DFT results

At the PBEsol on r2SCAN+rVV10 geometries level, a (101) superlattice of rutile TiO2 and SnO2 (1 and 1 cation planes in turn, stress-free, space group Pc, the ideal rutile cell's axes) (remark: not checked against measurements) shows an average BEC of O along a of -2.52 e, a bb component of the Born effective charge tensor averaged over O sites of -2.57 e and an average Born effective charge of O along the c axis of -2.91 e. According to PBEsol on r2SCAN+rVV10 geometries, CaHfO₃ perovskite (coherently strained (111) film, biaxial ε_∥ = +2%, P21/c symmetry, referred to pseudocubic axes with c ≥ b ≥ a) (remark: not checked against measurements) has an average BEC of O along a of -2.70 e, a bb component of the Born effective charge tensor averaged over O sites of -2.70 e and an average Born effective charge of O along the c axis of -2.64 e. At the PBEsol on r2SCAN+rVV10 geometries level, rutile-type TiO₂ with 2 substitutional Al on the Ti sublattice and 1 vacancy on the O sublattice per 16-formula-unit cell (P1 configuration, lowest in energy of those found, (101) film with in-plane lattice 50% of the way from unstrained to MoO₂-matched, ideal rutile setting) (remark: not checked against measurements; the rutile cell can't hold a distortion that may lower it; for one orientation of the dopants) shows an average BEC of O along a of -2.58 e, a bb component of the Born effective charge tensor averaged over O sites of -2.67 e and an average Born effective charge of O along the c axis of -3.38 e. At the PBEsol on r2SCAN+rVV10 geometries level, TiO₂:Sr,F (rutile, 1 Sr_Ti + 2 F_O in 16 f.u.) (minimum-energy configuration among those examined, no residual stress, sp. gr. P1, rutile parent-cell axes (a ≤ b)) (remark: not checked against measurements; the rutile cell can't hold a distortion that may lower it) shows an average BEC of O along a of -2.88 e, a bb component of the Born effective charge tensor averaged over O sites of -2.84 e, an average Born effective charge of O along the c axis of -3.45 e, an average BEC of F along a of -1.61 e, a bb component of the Born effective charge tensor averaged over F sites of -1.65 e and an average Born effective charge of F along the c axis of -2.00 e.